Calculated properties

compound  space group  functional  result
iron tetraphosphide (FeP4)  C2/c  r²SCAN shifted to the HSE06 gap  zero-frequency electronic refractive index 3.78; ion-clamped dielectric constant 14.3; real refractive index (589 nm) 4.53; optical birefringence (λ → ∞) 0.120; 589 nm birefringence 0.292; photon energy at which the direct absorption coefficient reaches 1 μm⁻¹ 1.81 eV
NdP3O9·3H2O  P-6  r²SCAN shifted to the HSE06 gap  zero-frequency electronic refractive index 1.58; ion-clamped dielectric constant 2.49; real refractive index (589 nm) 1.59; optical birefringence (λ → ∞) 0.051; 589 nm birefringence 0.053; constringence 80